We ran BEEF-vdW on La2Mn5B4 in Fmmm and found that its magnetization M is 0.83 μ_B/atom.